{"formula": "hydrogen interstitial (H_i) in a-In-Sn-Zn-O with In:Sn:Zn = 1:1:1", "case": "sample-averaged", "xc": "HSE06 (relaxed in HSE06) + transition-state theory with r2SCAN prefactors", "remark": "a learned potential made the glass; the activation energy is too high, to judge by measurements on In-Ga-Zn oxides", "activation energy of diffusion for the defect in the +1 charge state, 100–400 °C [eV]": 1.31}
{"formula": "α-quartz silica", "sg": "No. 154", "case": "defect pair of zirconium substituting for silicon and a potassium interstitial defect, charge 0, spin 1/2, about C1 symmetry, nucleus: O with 1 Si at 1.58 Å, 1 Zr at 2.02 Å and 1 K at 2.58 Å, 2.02 Å from the atom with the most spin", "xc": "r2SCAN on HSE06 geometries", "remark": "this charge is never the stable one; in a test radical the isotropic part was over 25% off the all-electron value", "isotropic ¹⁷O hyperfine constant A_iso [MHz]": -13.8, "axial component of the ¹⁷O hyperfine tensor, (A∥ − A_iso)/2 [MHz]": -2.00}
{"formula": "Ta substituted at the Ru position in non-crystalline Ru₈₀P₂₀", "case": "average over sites", "xc": "r²SCAN", "remark": "not checked against measurements; a learned potential made the glass", "substitutional defect formation energy (bulk Ta and bulk Ru reservoirs) [eV]": -1.36}
{"formula": "pristine rutile SnO₂(110)", "case": "reaction Sn* + 2 GaCl3(g) → [2 Ga in Sn's place, with 2 Cl adsorbed]* + SnCl4(g) at a top Sn atom (originally bonded to 5 O), 1.29 nm^2 surface supercell", "xc": "HSE06-D3(BJ)//r2SCAN+rVV10", "remark": "not checked against measurements; sensitive to the slab's thickness; the new atom lies far from the old one's site", "calculated reaction energy of the conversion reaction [eV]": -2.68}
{"formula": "non-crystalline In–Ga–Zn oxide with [In]:[Ga]:[Zn] = 1:4:1", "case": "In atom (bonded to 5 O; to 6 O without the defect; 2.52 Å from the defect) at an O vacancy holding one H (charge -1; as H on metal; the missing O was bonded to 1 In and 3 Ga; nearest metals Ga at 1.8 Å, Ga at 2.0 Å, In at 2.5 Å, Ga at 2.5 Å and Ga at 3.1 Å)", "xc": "LAK on r2SCAN geometries", "remark": "such values missed their lab check, which had only other elements; a learned potential made the glass; metals trap two of the electrons, and in HSE06 such forms are almost never as stable as charge +1", "¹¹⁵In C_Q [MHz]": 195}
{"formula": "gaseous N(OH)", "case": "name: hydroxonitrogen", "xc": "binary-encounter-Bethe (BEB) theory on G0W0 levels//ωB97X-D3(BJ)", "remark": "this method missed its lab check", "maximum total electron-impact ionization cross section [Å²]": 3.69}
{"formula": "SiH₃Cl adsorbate on Co/Si-terminated CoSi(100) with a preadsorbed Me-amd density of 3.2 nm⁻²", "case": "1.56 nm² cell, Me-amd: N,N'-dimethylacetamidinate", "xc": "r2SCAN+rVV10//rev-vdW-DF2", "remark": "the same calculation in rev-vdW-DF2 missed its lab check on clean surfaces; the surface itself rearranges; the layer rearranges into a higher form than its reference, and a lower one may exist; it may split as it lands; the layer has a lower arrangement that the search missed; the slab's lower magnetic state isn't used", "adsorption energy ΔE_ads (exothermic negative) [eV]": -0.73}
{"formula": "the gas-phase reaction Cu(acac) → Cu + acac", "case": "acac: acetylacetonato", "xc": "CCSD(T)//PBE0-D3(BJ)", "remark": "not checked against measurements; the program warned about an electronic state", "bond dissociation energy at 298 K (as an enthalpy) [kJ/mol]": 353.7}
{"formula": "ditungsten carbide (W₂C)", "sg": "No. 162", "case": "Oᵢ migration, along the fastest axis, which lies in the (001) plane, O₂ pressure of 1 bar, dilute-solution approximation, ignoring compound phases", "xc": "r2SCAN+rVV10 + harmonic transition-state theory on rescaled r2SCAN geometries and vibrations", "remark": "not checked against measurements; beyond the dilute limit, so only a formal value", "log₁₀ of the permeability Φ (atoms m⁻¹ s⁻¹) at 100 °C": 10.8, "log₁₀ of the permeability Φ (atoms m⁻¹ s⁻¹) at 400 °C": 13.6}
{"formula": "OH-terminated m-HfO₂(001) (7.6 bridging OH nm⁻²)", "case": "Hf atom (in C4H13HfN2O; bonded to 2 N and O, and to 3 O of the surface) of the adsorbed product of the step O-Hf(NMe2)3* + H2O → O-Hf(NMe2)2(OH)* + HNMe2 (earlier: Hf(NMe2)4 binds at O-H and loses NMe2 as HNMe2), adsorbate coverage of 0.95 per nm²", "xc": "r2SCAN on r2SCAN+rVV10 geometries", "remark": "the product may have lower forms", "Hf Bader charge (ground state) [e]": 2.55, "net Bader charge of the core-ionized hafnium atom, core-hole charge included [e]": 2.61, "increase in the adsorbate's Bader electron population with the core hole (an overestimate of the charge transfer)": 0.31}
{"formula": "amorphous Ga-Zn-O with Ga:Zn = 2:1", "case": "O atom (bonded to 3 Ga and 1 Zn; to 2 Ga and 1 Zn without the defect; 3.73 Å from the defect) at interstitial H (charge -1; as a hydroxyl; nearest metals Ga at 2.4 Å, Zn at 2.5 Å, Zn at 2.6 Å, Zn at 2.6 Å and Ga at 2.7 Å)", "xc": "r²SCAN", "remark": "such values missed their lab check; a learned potential made the glass; metals trap two of the electrons; includes a lasting rearrangement of the glass", "¹⁷O C_Q [MHz]": 3.26, "electric field gradient asymmetry parameter": 0.24}
{"formula": "near-interface C_O with added H in a-SiO₂/a-InGaZnO₄ (model 2)", "case": "at a depth of 6.6 Å in amorphous InGaZnO₄ from interface 1", "xc": "HISS", "remark": "one site in one model; includes a wider rearrangement of the stack; the passivant doesn't stay bonded at the defect; not checked against measurements", "binding energy of H relative to a free H atom (positive if bound), charge state 0 before and after binding [eV]": 2.60}
{"formula": "Si(100)-(2×1), with one F on each dimer atom", "case": "etch step F2(g) → 2 F (together on the site's own Sn), with the surface's Si-Sn parted, and Si-F formed, and Sn-F parted (the first reaction of F2 near the Sn-Si dimer bond of (*Si)2(*SiF)SnF; Sn in place of the reacting Si atom), 1.18 nm² cell", "xc": "r2SCAN+rVV10", "remark": "its k-points omit Γ, so the gap may be too wide", "computed E_g of the thin slab before reaction, surface states included [eV]": 1.40, "computed electronic gap of the thin slab model with surface-bound products, counting surface states [eV]": 1.59}
{"formula": "gaseous Ge(NMe2)4", "case": "name: tetrakis(dimethylamino)germane", "xc": "binary-encounter-Bethe (BEB) theory on G0W0 levels//ωB97X-D3(BJ)", "remark": "not checked against measurements", "Maxwellian-averaged ionization rate coefficient at an electron temperature of 2 eV [m³/s]": 1.4e-15, "Maxwellian-averaged ionization rate coefficient at an electron temperature of 3 eV [m³/s]": 9.4e-15, "Maxwellian-averaged ionization rate coefficient at an electron temperature of 5 eV [m³/s]": 5.5e-14, "Maxwellian-averaged ionization rate coefficient at an electron temperature of 10 eV [m³/s]": 2.7e-13}
{"formula": "non-crystalline In–Ga–Zn oxide with [In]:[Ga]:[Zn] = 5:1:3", "case": "In atom (bonded to 5 O and 1 H; to 6 O without the defect; 2.11 Å from the defect) at an O vacancy holding one H (charge -1; as H on metal; the missing O was bonded to 2 In, 1 Ga and 1 Zn; nearest metals Ga at 1.8 Å, In at 2.1 Å, In at 2.2 Å, Zn at 2.2 Å and In at 3.5 Å)", "xc": "r²SCAN", "remark": "not checked against measurements; a learned potential made the glass; it may ionize in a larger cell; metals trap two of the electrons, and in HSE06 such forms are almost never as stable as charge +1; without the cell's charged background, about 0.2 eV higher per unit of positive charge; with the core hole its sign may differ", "initial-state ΔBE(In 1s) vs. the In mean in the defect-free film [eV]": 0.30, "initial-state In 1s core-level binding energy shift relative to the same atom in the defect-free structure [eV]": 0.39}
{"formula": "an extra He atom in amorphous Ti37Al27C36", "case": "in one cell, at the most stable site, with nearby atoms Ti 1.87, Al 2.41, Al 2.48 Å away, without zero-point energy", "xc": "RPBE on rescaled r2SCAN geometries", "remark": "not checked against measurements; a learned potential made the glass", "dissolution energy at the most stable site per atom, from He gas [eV]": 1.72}
{"formula": "surface reaction AlH(CH₃)₂* → Al(CH₃)₂* + H* over Al-terminated RuAl(100) with a preadsorbed cyclopentadienyl density of 3.1 per nm²", "case": "cell cross-section 1.61 nm^2", "xc": "harmonic transition-state theory on RPBE//rev-vdW-DF2", "remark": "any barrier to entering the layer is left out", "log10 of the reactive sticking probability at 300 °C, assuming no blocking by the layer": -15.8}
{"formula": "reaction Ru(C6H6)(chd)* → Ru(C6H6)* + chd* on Ru(0001) precovered with 3.8 NH per nm²", "case": "1.59 nm² cell, chd: 1,3-cyclohexadiene", "xc": "optB88-vdW//rev-vdW-DF2", "remark": "the same calculation in rev-vdW-DF2 missed its lab check on clean surfaces' barriers; the clean surface's value is doubtful; only an estimate, as no saddle converged; it binds differently on the clean surface", "ΔE_TS relative to the clean surface (gas-phase reference for both) [eV]": 3.17}
{"formula": "the gas-phase dissociative ionization e⁻ + Nb(O)H(OiPr)2 → NbH(OiPr)2⁺ + O + 2 e⁻", "xc": "B2GP-PLYP-D3(BJ)//ωB97X-D3(BJ)", "remark": "not checked against measurements", "0 K thermochemical threshold energy [eV]": 14.05}
{"formula": "first transition state in the aqueous oxidation of the Si-Ge bond of SiH(OH)2-GeH3 (a cluster model of SiGe) by H2O2 with HF", "case": "3 further explicit waters, etchant at 1 mol/L, its parts already together, multistep oxidation; at this point: Si-O forms and H transfer", "xc": "ωB97M-V/SMD//B3LYP-D4", "Wiberg bond index of the Si–Ge bond to the leaving group": 0.91, "IAO partial charge of the central Si [e]": 1.23, "IAO partial charge of the leaving germanium atom [e]": 0.15, "forming-bond Si–O Wiberg index": 0.32}
{"formula": "amorphous La2Si2O7", "case": "reaction La-O + NH3 → La-NH2 + H-O of one molecule with one La-O bond, at one 2.68 Å bond picked as typical, with the attacked La bonded to 7 O, and the leaving O to 1 Si and 3 La at angles of 88°, 102° and 105° to the bond, at the transition state", "xc": "r2SCAN+rVV10", "remark": "a learned potential made the glass; other bonds change too; a higher saddle may lie on the way", "La···O separation of the attacked centre and the leaving atom [Å]": 4.34, "distance between the attacked La and the N of the molecule [Å]": 2.30, "distance between the N of the molecule and the transferred H [Å]": 1.58, "distance between the leaving-group oxygen and the transferring hydrogen [Å]": 1.06}
{"formula": "lead substituted into the Σ9 (221)[1-10] symmetric tilt grain boundary of fcc aluminum", "case": "uniaxial tensile strain along the GB normal at 0 K with fixed transverse dimensions, one lead atom per 0.48 nm² of GB, bicrystal of 80 sites, 5.6 Å wide at its narrowest, 14 Å between GBs", "xc": "r²SCAN", "remark": "a rearranged structure's, as it gave way in part first, so it may depend much on the loading steps", "½(σ_xx + σ_yy) at peak σ_zz, z along the loading normal, tension positive [GPa]": 4.1, "shear stress on the boundary plane at the peak normal stress [GPa]": 0.5}
{"formula": "adsorbate-free cubic-phase TaN(100) with structural distortion", "case": "C atom (bonded to H, 2 C and Pt) of intact adsorbed Pt(MeCp)Me3, adsorbate coverage of 0.65 per nm²", "xc": "r2SCAN on r2SCAN+rVV10 geometries", "remark": "the thin slab distorts; the surface is metastable, as it has a lower form; partly dissociated, with a bond stretched by over 18%", "C Bader charge (ground state) [e]": -0.20, "net Bader charge of the core-ionized carbon atom, core-hole charge included [e]": -1.24, "increase in the adsorbate's Bader electron population with the core hole (an overestimate of the charge transfer)": 0.66}
{"formula": "c-boron nitride", "case": "defect pair of carbon substituting for nitrogen and carbon substituting for nitrogen, charge +1, spin 1/2, about C2v symmetry, nucleus: B with 4 N at 1.54 to 1.56 Å, 3.83 Å from the atom with the most spin, mean of 2 alike", "xc": "HSE", "remark": "in a test radical the isotropic part was over 25% off the all-electron value", "A(¹¹B) principal value (smallest in magnitude) [MHz]": -0.10, "intermediate-magnitude principal value of the ¹¹B hyperfine tensor [MHz]": -0.29, "¹¹B hyperfine tensor eigenvalue of largest magnitude [MHz]": 6.05, "core spin-polarisation contribution to the ¹¹B Fermi contact term [MHz]": -1.65}